Simulation summary

Calculations on Cs3TeO4Cl [P-43m] with HSE yield an atomic volume of 30.9 Å³ per atom.
With MACE-MPA-0 (machine-learned potential), we obtain for ScHf3Zr2 [P-62m] (remark: without LO-TO splitting) a highest phonon wavenumber at q = 0 (without LO–TO splitting) of 166 cm^-1.
Calculations on ordered Nb2CSi0.5Sn0.5 [P-6m2] with WC yield an electronic density of states near the Fermi level (within about 0.2 eV) of 0.503 states/eV per atom.
Calculations on Pt4ZnGa3Ge4 [P-43m] with LDA yield an electronic density of states near the Fermi level (within about 0.4 eV) of 0.318 states/eV per atom.
With r²SCAN, we obtain for Ti7Cr [Cmmm] an E_form of 0.07 eV/atom.
Calculations on HgAlSF [P3m1] with r²SCAN yield an average electron effective mass of 0.43 m_e.
Calculations on KNa2VSe4 [I-42m] with r²SCAN-L yield a theoretical band-gap energy of 1.06 eV.
With r²SCAN, we obtain for Rb2AuCl [R-3m] (remark: without LO-TO splitting) a highest phonon wavenumber at q = 0 (without LO–TO splitting) of 120 cm^-1.
Calculations on NbIrLi [P-62m] with r²SCAN (remark: doubtful) yield an electronic density of states near the Fermi level (within about 0.2 eV) of 0.743 states/eV per atom.
With r²SCAN, we obtain for Ag2PbSiS2Se2 [Fmm2] (remark: without LO-TO splitting) a highest phonon wavenumber at q = 0 (without LO–TO splitting) of 502 cm^-1.
With PET-OMat-S (machine-learned potential), we obtain for PbZnSn2Sb4 [I-4] (at a pressure of 4.5 GPa) (remark: without LO-TO splitting) a highest phonon wavenumber at q = 0 (without LO–TO splitting) of 197 cm^-1.
With MACE-MPA-0 (machine-learned potential), we obtain for Pt2Cl5F3 [Cm] a GH of 13.79 GPa, a Young's modulus (Voigt–Reuss–Hill average) of 34.92 GPa, a Poisson's ratio from the Hill-averaged bulk and shear moduli of 0.266, a longitudinal acoustic velocity (polycrystalline average) of 2.866 km s⁻¹, a speed of sound (shear waves, polycrystal) of 1.618 km s⁻¹ and a Debye temperature (elastic) of 198.4 K.